Q: What does HSE06 on r²SCAN geometries give for a Zn atom (bonded to 4 O; 2.95 Å from the defect) at an O vacancy (charge +2; the missing O was bonded to 2 In and 2 Zn; nearest metals In at 2.2 Å, In at 2.4 Å, Zn at 2.7 Å, Zn at 2.9 Å and Zn at 3.1 Å) in amorphous InGaZnO4 (cooled at 270 K/ps) (remark: such values missed their lab check; a learned potential made the glass)?
A: The ⁶⁷Zn quadrupole coupling C_Q (eQV_zz/h) is 24.5 MHz.